Simulation summary

| Formula | Space group | Functional | Remark | E_form [eV per atom] |
|---|---|---|---|---|
| Pb3Zn2SeTe4 | C2/m | PBE | doubtful: it includes the strain energy of another functional's geometry | -0.33 |
| CuPt-ordered InGaAs₂ | R3m | PET-OMAD-S (machine-learned potential) | - | -0.23 |